{"formula": "CdZnS2", "sg": "Ima2", "xc": "HSE06@PBE", "calculated E_gap [eV]": 2.32}